First-principles data

- a-HfO2/a-InGaZn4O7 interface with a nearby oxygen vacancy, 0.6 Å from interface 1 on the amorphous InGaZn4O7 side: HSE06 hybrid DFT (remark: one site in one model; one charge is only metastable; the glass itself may hold the carrier; a nearby site is lower; a lower state of another sort isn't counted; includes a wider rearrangement of the stack; a lower structure may be missing; this method missed its lab check) (+2/+1) charge transition level above the a-InGaZn4O7 VBM 3.43 eV, (+2/0) charge transition level above the a-InGaZn4O7 VBM 2.98 eV
- V_O with added N near the a-Al2O3/a-InGaZn4O7 interface, 6.4 Å from interface 1 on the amorphous InGaZn4O7 side: r2SCAN meta-GGA (remark: one site in one model; the glass itself may hold the carrier; includes a wider rearrangement of the stack; the same calculation in HSE06 missed its lab check) (+3/+2) charge transition level above the a-InGaZn4O7 VBM 0.41 eV, (+2/+1) charge transition level above the a-InGaZn4O7 VBM 0.58 eV, (+2/-1) charge transition level above the a-InGaZn4O7 VBM 0.55 eV, (+1/-1) charge transition level above the a-InGaZn4O7 VBM 0.54 eV